InGaZnO4 (amorphous, low density, 5.24 g/cm³), mean spectrum of 32 random O atoms, pristine structure, 1 eV smearing, energy scale set by matching the ZnO peak to experiment by r2SCAN with half a core hole (remark: not checked against measurements; a learned potential made the glass) -> peak cross-section of the O K-edge absorption (the only peak) 0.99 Mb
a 2-atom Au cluster on α-cristobalite SiO2(101) with 4.9 single silanols per nm², unreacted with the surface by HSE06+D3(BJ)//r2SCAN+rVV10 (remark: the same calculation in r2SCAN+rVV10 missed its lab check; may include a change of the surface itself; the flat form isn't level) -> energy of the heaped or upright form less the flat-lying form -0.12 eV
diamond cubic Si, V_Si–F_i, spin-polarized, total moment 1 μB at charge state 0 and 2 μB at charge state -1 by r2SCAN (remark: the spin is unsure; the carrier changes its orbital on the way; from an extrapolated curve; such barriers missed their lab check, and real ones can be far lower) -> classical capture barrier from the configuration-coordinate curves (hole capture at charge -1) 0.94 eV